ferroelectric Pca2_1 Hf0.5Zr0.5O2(001) film sandwiched between Mo(110) electrodes under short-circuit conditions, 8 cation planes thick, ordered alloy, bcc Mo strained to fit the film, abrupt single-domain model, polarization counted from cubic fluorite, with Mo in place of all the outermost cations and 1 O added for each outermost cation at its top interface, polarized toward the top interface; RPBE on r2SCAN+rVV10 geometries (remark: not checked against measurements); n-type Schottky barrier shift at the top interface with respect to the stoichiometric case: 0.78 eV
a shorted capacitor of polar (Pca21) Hf0.5Zr0.5O2 (111) between Ir(111) electrodes, 6 cation planes thick, ordered alloy, fcc Ir strained to fit the film, abrupt single-domain model, polarization counted from cubic fluorite, with 1/2 O removed and 1/2 F added for each outermost cation at its top interface, polarized toward the top interface; r2SCAN+rVV10 (remark: not checked against measurements); n-type Schottky barrier shift at the top interface with respect to the stoichiometric case: -0.22 eV
MFM capacitor at 0 V (ferroelectric: Pca21 Hf0.5Zr0.5O2 (111), both electrodes: Pt (111)), 6 cation planes thick, ordered alloy, fcc Pt strained to fit the film, abrupt single-domain model, polarization counted from cubic fluorite, with 1/2 O removed for each outermost cation at its top interface, polarized toward the top interface; PBEsol on r2SCAN+rVV10 geometries (remark: not checked against measurements; an electrode reconstructed; an electrode reconstructed in the reference capacitor); n-type Schottky barrier shift at the top interface with respect to the stoichiometric case: -0.21 eV
short-circuited TiN(111)/HfO2(001)/TiN(111) capacitor with a polar Pca2_1 film and Ti-terminated electrodes, 8 cation planes thick, rock-salt TiN strained to fit the film, abrupt single-domain model, polarization counted from cubic fluorite, with 1 O added for each outermost cation at its top interface, polarized toward the top interface; TASK on r2SCAN+rVV10 geometries (remark: not checked against measurements); n-type Schottky barrier shift at the top interface with respect to the stoichiometric case: -0.52 eV